The (Cuᵢ + Ca_Hf) complex in monoclinic hafnium oxide (charge +2, spin 1/2, about C1 symmetry, nucleus: Ca with 7 O at 2.18 to 2.39 Å and 1 Cu at 2.56 Å, part of the defect, 2.37 Å from the atom with the most spin) was studied in DFT-HSE06 (remark: the isotropic part lacks core polarization), where its ⁴³Ca principal hyperfine constant A1 (smallest in magnitude) equals -1.25 MHz, its principal ⁴³Ca hyperfine coupling of middle magnitude equals -1.28 MHz and its largest-magnitude principal value of the ⁴³Ca hyperfine tensor equals -5.49 MHz.